Computed values

| formula | space group | system | functional | wire-grid PER at 203 nm [dB] | optical transmission through the wire-grid polarizer (WGP) at 203 nm [%] |
|---|---|---|---|---|---|
| rhombohedral cesium dysprosium bismuth sulfide Cs₄Dy₃BiS₈ | R3̄m, rhombohedral | gap: own, wavelength: 203, period: 106, width: 32, height: 158 | Meep, on r²SCAN with the gap of VASP's r²SCAN | 50.5 | 27 |